## Ir<sub>5</sub>Y in P6/mmm
GGA-PBEsol results
remark: without LO-TO splitting
ω<sub>max</sub>(Γ): 222 cm-1